Computed values

MACE-MPA-0 (machine-learned potential) run on CoPtRu6Si8 (Pm, monoclinic) finished: GH = 106.2 GPa, Young's modulus E in the Hill approximation = 269.8 GPa, Poisson's ratio (Voigt–Reuss–Hill average) = 0.270, speed of sound (longitudinal, polycrystalline) = 6.407 km s⁻¹, vt (polycrystal) = 3.597 km s⁻¹, Debye temperature ΘD from the average sound velocity = 497.8 K
PET-OMat-S (machine-learned potential) run on Fe3In2Si4 (Cmcm, orthorhombic) finished: GH = 61.30 GPa, Young's modulus E in the Hill approximation = 158.9 GPa, Poisson's ratio (Voigt–Reuss–Hill average) = 0.296, speed of sound (longitudinal, polycrystalline) = 5.655 km s⁻¹, vt (polycrystal) = 3.042 km s⁻¹, Debye temperature ΘD from the average sound velocity = 417.6 K
DFT (PBEsol) run on Na2HgSnSe4 (I-42m) finished: GH = 10.23 GPa, Young's modulus E in the Hill approximation = 27.28 GPa, elastic modulus C11 = 35.33 GPa, elastic modulus C12 = 27.76 GPa, elastic modulus C13 = 12.53 GPa
PET-MAD-S 1.6 (machine-learned potential) run on pyrite IrO2 finished: GH = 170.1 GPa, Young's modulus E in the Hill approximation = 423.1 GPa, elastic modulus C11 = 463.7 GPa, elastic modulus C12 = 181.3 GPa, elastic modulus C44 = 192.6 GPa, Poisson's ratio (Voigt–Reuss–Hill average) = 0.244
PET-OMat-S (machine-learned potential) run on TiCo2Ge (Pm-3m) finished: GH = 68.51 GPa, Young's modulus E in the Hill approximation = 179.6 GPa, ω_max(Γ) of the simulation cell = 314.1 cm^-1, energy relative to the Fm-3m ordering = 150.8 meV/atom, Poisson's ratio (Voigt–Reuss–Hill average) = 0.311
PET-OMat-S (machine-learned potential) run on Co3Zn2Pb (P-3m1, trigonal) finished: GH = 51.83 GPa, Young's modulus E in the Hill approximation = 138.8 GPa, elastic modulus C11 = 236.8 GPa, elastic modulus C12 = 106.1 GPa, elastic modulus C13 = 97.43 GPa, elastic modulus C33 = 220.4 GPa
PET-OMat-S (machine-learned potential) run on MgZn3Se4 (P-4m2, tetragonal), with the lattice vectors of CdZn3Se4 finished: GH = 23.96 GPa, Young's modulus E in the Hill approximation = 61.39 GPa, elastic modulus C11 = 84.82 GPa, elastic modulus C12 = 18.35 GPa, elastic modulus C13 = 36.10 GPa, elastic modulus C33 = 69.65 GPa
DFT (r2SCAN) run on MgTiTe2 (P6_3/mmc, hexagonal) finished: GH = 37.80 GPa, Young's modulus E in the Hill approximation = 95.10 GPa, elastic modulus C11 = 104.8 GPa, elastic modulus C12 = 36.63 GPa, elastic modulus C13 = 45.86 GPa, elastic modulus C33 = 127.8 GPa
MACE-MPA-0 (machine-learned potential) run on AgZn2GaS4 (Aem2, orthorhombic) finished: GH = 24.25 GPa, Young's modulus E in the Hill approximation = 64.70 GPa, ω_max(Γ) of the simulation cell = 344.6 cm^-1, energy relative to the I-42m ordering = 21.48 meV/atom, Poisson's ratio (Voigt–Reuss–Hill average) = 0.334, speed of sound (longitudinal, polycrystalline) = 4.776 km s⁻¹
DFT (r2SCAN) run on CuInBr4 (I-4, tetragonal) finished: GH = 6.20 GPa, Young's modulus E in the Hill approximation = 15.42 GPa, elastic modulus C11 = 13.76 GPa, elastic modulus C12 = 4.91 GPa, elastic modulus C13 = 9.66 GPa
PET-OMAD-S (machine-learned potential) run on Zr10PdPt (C2/m, monoclinic) finished: GH = 29.73 GPa, Young's modulus E in the Hill approximation = 80.52 GPa, Poisson's ratio (Voigt–Reuss–Hill average) = 0.354, speed of sound (longitudinal, polycrystalline) = 4.015 km s⁻¹, vt (polycrystal) = 1.908 km s⁻¹, Debye temperature ΘD from the average sound velocity = 233.3 K
optPBE-vdW run on HgP2 (R3m, rhombohedral) finished: GH = 14.06 GPa, Young's modulus E in the Hill approximation = 35.44 GPa, elastic modulus C11 = 100.5 GPa, elastic modulus C12 = 18.17 GPa, elastic modulus C13 = 4.42 GPa
SevenNet-l3i5 (machine-learned potential) run on Ru2NiPdSi2 (P4/mmm, tetragonal) finished: GH = 35.70 GPa, Young's modulus E in the Hill approximation = 100.7 GPa, elastic modulus C11 = 301.2 GPa, elastic modulus C12 = 198.3 GPa, elastic modulus C13 = 186.2 GPa, elastic modulus C33 = 169.1 GPa
SevenNet-l3i5 (machine-learned potential) run on Cs3RbS2 (P-4m2, tetragonal) finished: GH = 4.65 GPa, Young's modulus E in the Hill approximation = 12.46 GPa, elastic modulus C11 = 18.91 GPa, elastic modulus C12 = 13.01 GPa, elastic modulus C13 = 6.75 GPa, elastic modulus C33 = 25.16 GPa
PET-MAD-S 1.6 (machine-learned potential) run on CaK2I4 (C2/m, monoclinic) finished: GH = 6.66 GPa, Young's modulus E in the Hill approximation = 16.74 GPa, Poisson's ratio (Voigt–Reuss–Hill average) = 0.257, speed of sound (longitudinal, polycrystalline) = 2.407 km s⁻¹, vt (polycrystal) = 1.376 km s⁻¹, Debye temperature ΘD from the average sound velocity = 130.7 K
PET-OMAD-S (machine-learned potential) run on TaNb2WC4 (R3m, rhombohedral) finished: GH = 142.9 GPa, Young's modulus E in the Hill approximation = 370.0 GPa, elastic modulus C11 = 480.7 GPa, elastic modulus C12 = 194.5 GPa, elastic modulus C13 = 226.2 GPa, elastic modulus C33 = 443.8 GPa